Computed values

| compound | space group | system | method | result |
|---|---|---|---|---|
| GeSe2 | I-42d | tin-for-selenium substitution (Sn_{Se}), substituted fraction x = 1/32 | DFT-PBEsol | energy of substitution 0.7 eV |
| SrTa2O6 | P4/mmm | neutral Ta vacancy, 36-atom cell, from the pure elements | DFT-r2SCAN | E_form 16.0 eV |